{"compound": "KInS2", "space_group": "R-3m", "system": "(11-20) surface, 5.8 Å film", "method": "r²SCAN", "average nearest-neighbour interatomic distance [Å]": 2.663, "extent of the slab's atomic coordinates along the surface normal [Å]": 4.715, "min. internuclear distance [Å]": 2.407}